We ran GGA-PBE on EuBaO2 in Fd-3m, no. 227 and found that its energy of formation is -2.63 eV/atom.
When PaXeF9 in P1, no. 1 is calculated with r2SCAN+D4, the energy of formation is -2.50 eV/atom.